Task: estimate the r2SCAN meta-GGA result for LaEu2TaO6 (C2/m).
Answer: net spin moment 1.40 μB/atom

Task: estimate the r²SCAN+rVV10 result for FrYbI3 (Cmcm).
Answer: average Bader volume per Fr atom 43.3 Å³, average Bader volume per Yb atom 18.3 Å³ and average Bader volume per I atom 51.8 Å³

Task: estimate the r2SCAN meta-GGA result for Ti4Ta2WMo2 (P-1).
Answer: Im ε_inter at ħω = 3 eV 20 and Im ε_inter at ħω = 5 eV 16

Task: estimate the r2SCAN meta-GGA result for Mg2ZrRh2 (Cmmm).
Answer: volume 18.6 A^3/atom